Calculated properties

At the r²SCAN molecular dynamics level, one impact of a neutral 50 eV Ar atom on adsorbate-free TiN(100) (normal incidence, aimed 0.1 Å from the center of the widest gap in the top layer, impact parameters 1.40 and 1.58 Å to two top-layer N atoms, slab temperature 0 K, depth measured from the topmost host atom (negative above it)) (remark: one trajectory, not a mean) shows a PE gain (t = 438.8 fs) of 11.20 eV.

At the r²SCAN molecular dynamics level, one impact of a neutral 25 eV Kr atom on GaN(0001), with three Cl for every four top Ga atoms (incident along the normal, on a line that passes 1.42 Å from Cl 1.8 Å above the top and 0.16 Å from Ga 0.1 Å below the top, slab at 0 K, depths below the host's highest atom, negative above it) (remark: one trajectory, not a mean) shows a PE gain (t = 66.5 fs) of 9.80 eV, a PE gain (t = 145.1 fs) of 14.07 eV, a PE gain (t = 209.7 fs) of 11.14 eV, a PE gain (t = 285.5 fs) of 8.70 eV, a PE gain (t = 330.4 fs) of 8.92 eV and a PE gain (t = 372.5 fs) of 8.89 eV.